An F atom (bonded to Si of the surface; one of 2 alike) of reacted F2 (split into 2 × F (on Si)) on F/Si(100)-(2×1) (1 ML, one F per dimer atom) (at a coverage of 0.85/nm²) was studied in r2SCAN ΔSCF on r2SCAN+rVV10 geometries (remark: other products may be lower), where its BE(F 1s) relative to E<sub>vac</sub> of the surface prior to adsorption (single-line experimental calibration) equals 692.10 eV.
An F atom (bonded to W; accepting an H bond from O; one of 5 alike) of intact adsorbed WF6 on hydroxylated α-Al<sub>2</sub>O<sub>3</sub>(0001) (15.3 bridging OH/nm²) (at a coverage of 0.73/nm²) was studied in HSE06 ΔSCF on r2SCAN+rVV10 geometries (remark: its lab check passed, but had no case like this; a bond of the surface opens; less sure, as electrons probably drifted into a level that the hole pulls down), where its BE(F 1s) relative to E<sub>vac</sub> of the surface prior to adsorption (single-line experimental calibration) equals 689.38 eV.
Within r2SCAN ΔSCF on r2SCAN+rVV10 geometries, an F atom (bonded to 3 Mo of the surface) of reacted SiF4 (split into F3Si (on Mo) and F (on Mo)) on bare Mo(110) (coverage 0.89 per nm²) (remark: its lab check passed, but had no case like this; other products may be lower) is found to have a F 1s core-level binding energy relative to E<sub>F</sub> (calibrated against one experimental peak) of 684.65 eV.
An F atom (bonded to Si, and to Ru of the surface) of intact adsorbed SiF4 on bare RuAl(110) surface (at a coverage of 1.00/nm²) was studied in r2SCAN ΔSCF on r2SCAN+rVV10 geometries (remark: its lab check passed, but had no case like this; partly dissociated, with a bond stretched by over 18%; at best metastable, as a reacted form is lower), where its F 1s core-level binding energy relative to E<sub>F</sub> (calibrated against one experimental peak) equals 685.37 eV.
A surface F atom (bonded to Hf; level with the surface's top heavy atom; one of 3 alike) of fluorinated monoclinic HfO2(-111), with 18.3 F per nm² was studied in PBEsol ΔSCF on r2SCAN+rVV10 geometries (remark: its lab check passed, but had no case like this; the surface is metastable, as it has a lower form), where its F 1s binding energy (referenced to the vacuum level, calibrated to one measured line) equals 690.91 eV.
An F atom (in F3Si; bonded to Si, and to Al of the surface) of reacted SiF4 (split into F3Si (on Al and N) and F (on Al)) on bare AlN(10-10) surface (at a coverage of 1.08/nm²) was studied in HSE06 ΔSCF on r2SCAN+rVV10 geometries (remark: its lab check passed, but had no case like this; other products may be lower), where its BE(F 1s) relative to E<sub>vac</sub> of the surface prior to adsorption (single-line experimental calibration) equals 692.85 eV.
Within HSE06 ΔSCF on r2SCAN+rVV10 geometries, an F atom (bonded to C of the surface) of reacted ClF3 (split into ClF (with no bond to the surface), CH3F (with CH3 from the slab, with no bond to the surface) and F (on Si)) on α-cristobalite SiO<sub>2</sub>(101) surface with 4.9 Si-CH<sub>3</sub> groups per nm² (at a coverage of 0.61/nm²) (remark: its lab check passed, but had no case like this; other products may be lower) is found to have a BE(F 1s) relative to E<sub>vac</sub> of the surface prior to adsorption (single-line experimental calibration) of 691.41 eV.
Within HSE06 ΔSCF on r2SCAN+rVV10 geometries, an F atom (in ClF; bonded to Cl; accepting an H bond from O) of reacted ClF3 (split into ClF2O (with O from the slab, on In) and F (on In)) on amorphous InGaZnO<sub>4</sub> with 6.9 OH groups/nm² (at a coverage of 0.86/nm²) (remark: its lab check passed, but had no case like this; one small patch, and a learned potential made the glass; the surface is metastable, as it has a lower form; other products may be lower; less sure, as electrons probably drifted into a level that the hole pulls down) is found to have a BE(F 1s) relative to E<sub>vac</sub> of the surface prior to adsorption (single-line experimental calibration) of 689.33 eV.
Within PBEsol ΔSCF on r2SCAN+rVV10 geometries, an F atom (bonded to Hf; accepting an H bond from N; F-Hf 1.95 Å) of intact adsorbed HfF4 on amorphous Si<sub>3</sub>N<sub>4</sub> surface with 4.3 NH<sub>2</sub> and 4.3 NH groups per nm² (at a coverage of 0.86/nm²) (remark: its lab check passed, but had no case like this; one small patch, and a learned potential made the glass; the surface is metastable, as it has a lower form) is found to have a BE(F 1s) relative to E<sub>vac</sub> of the surface prior to adsorption (single-line experimental calibration) of 689.01 eV.
Within RPBE ΔSCF on r2SCAN+rVV10 geometries, an F atom (in F5Mo; bonded to Mo, and to Ni of the surface) of reacted MoF6 (split into F4Mo (on Ni and Si) and 2 × F (on Si)) on clean NiSi(010) slab (Miller indices referred to the Pnma cell with b shortest) (at a coverage of 0.89/nm²) (remark: its lab check passed, but had no case like this; the thin slab distorts; the surface is metastable, as it has a lower form; other products may be lower) is found to have a F 1s core-level binding energy relative to E<sub>F</sub> (calibrated against one experimental peak) of 683.98 eV.
An F atom (bonded to 3 Ru of the surface) of adsorbed atomic F on bare Ru(0001) (coverage 0.99 per nm²) was studied in r2SCAN ΔSCF on r2SCAN+rVV10 geometries (remark: its lab check passed, but had no case like this), where its F 1s core-level binding energy relative to E<sub>F</sub> (calibrated against one experimental peak) equals 683.15 eV.
Within r2SCAN ΔSCF on r2SCAN+rVV10 geometries, an F atom (bonded to W; F-W 1.85 Å) of intact adsorbed WF6 on bare NiAl(110) (coverage 1.08 per nm²) (remark: its lab check passed, but had no case like this; partly dissociated, with a bond stretched by over 18%; may be in another magnetic state; at best metastable, as a reacted form is lower) is found to have a F 1s core-level binding energy relative to E<sub>F</sub> (calibrated against one experimental peak) of 684.25 eV.
Within RPBE ΔSCF on r2SCAN+rVV10 geometries, an F atom (bonded to Ti of the surface) of adsorbed atomic F on TiN(111) slab capped by a complete O plane in place of the next N plane, with one O–H bond per three capping O atoms (at a coverage of 1.08/nm²) (remark: its lab check passed, but had no case like this; an idealized termination; a bond of the surface opens; the hole is probably overscreened in this small cell) is found to have a F 1s core-level binding energy relative to E<sub>F</sub> (calibrated against one experimental peak) of 685.21 eV.
Within r2SCAN ΔSCF on r2SCAN+rVV10 geometries, an F atom (bonded to Ti; F-Ti 1.77 Å) of intact adsorbed TiF4 on clean CoSi<sub>2</sub>(111) with the surface stacking sequence Si/Co/Si (at a coverage of 0.91/nm²) (remark: its lab check passed, but had no case like this) is found to have a F 1s core-level binding energy relative to E<sub>F</sub> (calibrated against one experimental peak) of 684.00 eV.
Within RPBE ΔSCF on r2SCAN+rVV10 geometries, an F atom (bonded to C; one of 2 alike) of gaseous difluoromethane (CH2F2) (one molecule in free space) is found to have a F 1s binding energy (referenced to the vacuum level, calibrated to one measured line) of 693.62 eV and a F 1s binding energy shift relative to F bonded to H in gas-phase HF of -0.69 eV.